Compound & Space group & Method & Remark & Result \\
\hline
Se$_{2}$Ti & P$\bar{3}$m1, trigonal & r2SCAN+rVV10 & - & exfoliation energy 21.8 meV/Å²; exfoliation energy 79 meV/atom; layer states at Fermi level 0.21 per eV per atom; layer band overlap 0.23 eV; layer work function 5.46 eV \\
F$_{6}$Ga$_{2}$Ti & P$\bar{3}$m1, trigonal & r2SCAN+U+rVV10 & - & exfoliation energy 18.4 meV/Å²; exfoliation energy 51 meV/atom; layer ionisation energy 6.59 eV; layer electron affinity 4.04 eV; layer thickness between outermost nuclei 4.95 Å \\
PScSe$_{4}$ & C2/m, monoclinic & r2SCAN+rVV10 & - & exfoliation energy 15.8 meV/Å²; exfoliation energy 61 meV/atom; layer ionisation energy 6.13 eV; layer electron affinity 4.94 eV; layer thickness between outermost nuclei 4.31 Å \\
ClIOPa & R3m, rhombohedral & r2SCAN+rVV10 & - & exfoliation energy 15.9 meV/Å²; exfoliation energy 51 meV/atom; layer step in vacuum level 0.48 eV; layer net moment 1 μB per formula unit \\
BiCuGdO$_{4}$ & I4mm, tetragonal & r2SCAN+rVV10 & - & exfoliation energy 81.3 meV/Å²; exfoliation energy 175 meV/atom; exfoliation energy without relaxing the layer 135.3 meV/Å²; layer states at Fermi level 0.11 per eV per atom; layer band overlap 0.37 eV \\
PtS$_{2}$ & R$\bar{3}$m, rhombohedral & r2SCAN+rVV10 & - & exfoliation energy 11.5 meV/Å²; exfoliation energy 41 meV/atom; exfoliation energy from a better stacking 21.4 meV/Å² \\
Cl$_{8}$La$_{6}$S & R$\bar{3}$, rhombohedral & r2SCAN+rVV10 & - & exfoliation energy 14.2 meV/Å²; exfoliation energy 42 meV/atom; layer states at Fermi level 0.48 per eV per atom; layer work function 3.83 eV; layer thickness between outermost nuclei 6.61 Å \\
DyCl3 & Cmcm & r2SCAN+rVV10 & 4f levels left out & exfoliation energy 15.8 meV/Å²; exfoliation energy 63 meV/atom; layer ionisation energy 7.93 eV; layer electron affinity 3.57 eV; layer thickness between outermost nuclei 3.94 Å \\